Calculated properties

Q: What does r2SCAN meta-GGA give for an O atom (bonded to 1 In and 3 Zn; 3.19 Å from the defect) at an O vacancy (charge +2; the missing O was bonded to 1 In and 3 Zn; nearest metals Zn at 2.2 Å, Zn at 2.2 Å, In at 2.6 Å, Zn at 2.6 Å and Zn at 3.5 Å) in amorphous In-Zn oxide (In:Zn = 1:3) (remark: not checked against measurements; a learned potential made the glass; without the cell's charged background, about 0.2 eV higher per unit of positive charge; with the core hole its sign may differ)?
A: The initial-state O 1s core-level shift (CLS) from the mean O binding energy in the defect-free film is 0.36 eV and the O 1s BE shift (initial state only, same atom, defective minus pristine) is 0.18 eV.

Q: What does HSE06 hybrid DFT give for C on Si's site near the interface of nitrided SiO2 on the polar faces of 4H-SiC (3.2 Å into the 4H-SiC from interface 1, the Si face, (0001), of 4H-SiC against nitrided SiO2, at a site bonded to 4 C) (remark: one site in one model; this method missed its lab check)?
A: The effective Hubbard correlation energy U of the defect at charge 0 is 2.23 eV.

Q: What does DFT-LDA give for wurtzite GaN with Mg on 8.33% of the cation sites and Si on 8.33% of the cation sites ((0001) film at +2% biaxial strain, one quasi-random Ga40Mg4Si4N48 cell, uniform polarization reversal through the layered hexagonal structure) (remark: the same calculation in r2SCAN+rVV10 missed its lab check; real films switch at far lower fields)?
A: The homogeneous-switching coercive field from the path's steepest slope, forward is 35.9 MV/cm and the intrinsic E$_{c}$ from the steepest slope of the path (backward) is 34.7 MV/cm.

Q: What does HSE06 hybrid DFT give for near-interface O_N in the pseudomorphic Al$_{0.25}$Ga$_{0.75}$N/GaN(0001) heterostructure (3.4 Å into the Al0.25Ga0.75N from interface 1, the Ga face, (0001), of GaN against Al0.25Ga0.75N) (remark: one site in one model; shallow levels aren't counted)?
A: The equilibrium defect charge state across the full band gap of GaN is 1 e.